DFT results

formula	symmetry	system	method	remark	result
La2O3(0001) (hexagonal, hydroxylated, 10.0 OH/nm²)	-	reaction OH* + BuSH → SBu* + H2O (BuSH = butanethiol), slab cell with a surface area of 1.20 nm²	HSE06-D3(BJ)//r2SCAN+rVV10	not checked against measurements; the slab has a lower form; the surface has many forms, and lower ones may exist	final-state energy with products adsorbed, relative to reactants at infinite separation -1.32 eV; overall energy change of reaction from isolated reactants to isolated products -0.61 eV; product desorption energy 0.71 eV
cubic Al3Sc	Pm-3m	H atoms dispersed at random in the lattice interstices, concentration of 2.9 per 100 lattice sites, starting from the MLIP-selected site	r2SCAN on PBEsol geometries	the interstitials may not be on their most stable site	electronic density of states at the Fermi energy, N(E_F) 0.30 states/(eV atom)